Computed values

crystal & system & functional & remark & reaction energy (from the separated reactants to the separated products) [eV] \\
\hline
a-HfO2 slab with 6.7 surface OH per nm² & reaction [C6H6N]* + Hf(OiPr)4 → OiPr* + [C6H6N]Hf(OiPr)3 (Hf(OiPr)4 = tetraisopropoxohafnium) at a full inhibitor layer of aniline (bound by aniline + OH* → C6H6N* + H2O; 4.2 per nm²), less one molecule per cell,, 1.19 nm² cell & HSE06-D3(BJ)//r²SCAN+rVV10 & not checked against measurements; one patch of a glass that a learned potential made; the separated products may be too high & 0.30 \\